First-principles data

## fourth transition state in the aqueous cleavage of the Si-Si bond of SiF3-SiH3 (a cluster model of silicon) by F⁻ with NH4⁺, 3 further explicit waters, etchant at 1 mol/L, its parts already together, associative path; at this point: 2 H transfers
B3LYP-D4/C-PCM results
d(Si–Si) for the bond to the leaving group: 6.005 Å
magnitude of the imaginary frequency ν‡: 414 cm-1

## the gas-phase ligand exchange Ni(CH2CHCH2)Cp + SiH2I2 → NiCpI + SiH2ICH2CHCH2
ωB97M-V//ωB97X-D3(BJ) results
remark: not checked against measurements
ΔH‡(298 K) relative to separated reactants on the triplet surface: 78.7 kJ/mol

## 4H-CSi, substitutional phosphorus on the silicon site adjacent to substitutional vanadium on the silicon site, 4H polytype, charge +1, spin 1/2, on the quasi-cubic site of Si and the quasi-cubic site of Si, about C1 symmetry, nucleus: Si with 4 C at 1.87 to 1.89 Å, 3.1 Å from the atom with the most spin
DD-PBE0 on HSE06 geometries results
remark: the isotropic part lacks core polarization
isotropic part of the ²⁹Si hyperfine tensor: -27.4 MHz
b(²⁹Si) (A∥ = a + 2b): -2.06 MHz

## amorphous In-Ga oxide (In:Ga = 1:1), In atom (neighbours O at 2.10, 2.12, 2.13, 2.13 and 2.20 Å; nearest metal Ga at 2.95 Å; 2.36 Å from the defect) at an O vacancy (charge +2; the missing O was bonded to 1 In and 2 Ga; nearest metals Ga at 1.9 Å, Ga at 2.1 Å, In at 2.4 Å, In at 3.4 Å and In at 3.6 Å)
DFT-r2SCAN results
remark: not checked against measurements; a learned potential made the glass; without the cell's charged background, about 0.2 eV higher per unit of positive charge; with the core hole its sign may differ
ΔEB(In 1s, initial state) with respect to the pristine-film In average: 0.65 eV
In 1s binding energy shift in the initial-state approximation, relative to the same atom without the defect: 0.91 eV